First-principles data

Calculations on Ti2ZrN3 (10-10) (P-3m1) (10.7 Å thick) with rev-vdW-DF2 yield a density of states N(E) averaged over approximately E_F ± 0.2 eV of 0.476 states/eV per atom.

Calculations on oxygen-site chlorine in zircon-type LaPO4 (1-in-24 replacement) with PW91 yield a total spin moment per cell of 1 Bohr magnetons and a maximum local spin moment of 0.501 Bohr magnetons.

With PBE+D3(BJ), we obtain for a neutral fluorine interstitial in PtSeTe (P3m1) (27-site supercell, all Δμ = 0 relative to the elemental phases) a formation energy E_f of -0.5 eV.

With HSE06@PBE, we obtain for AlGaS3 (010) (Cc) (12.8 Å thick) a calculated band gap E_g of 3.2 eV.

Calculations on CoIr (R-3m) (-1.5% biaxial epitaxial strain on (0001), i.e. {111} referred to the cubic parent cell) with DFT-PBE (remark: not the ground state) yield a lattice constant a of 2.624 angstrom and a lattice parameter c of 12.70 angstrom.

With DFT-PBE, we obtain for ordered Tl3Ta0.5Nb0.5Se4 (P-43m) an effective mass of electrons of 1.23 m₀.

Calculations on a two-dimensional crystal of 3R-MoTe2 (R3m) (thickness 1 layer) with PET-OMat-S (machine-learned potential) (remark: doubtful: it includes the strain energy of another functional's geometry) yield an E_f of -0.3 eV/atom.

With PBE+D3(BJ), we obtain for MgSiSb2 (Pna2_1) a mean atomic volume of 30 Å³ per atom.